r2SCAN predicts that a neutral titanium-site vacancy in Ti$_4$P$_3$ (I-43d, No. 220) (28-atom host supercell, P-rich regime) has a ΔE$_f$ of -0.13 eV.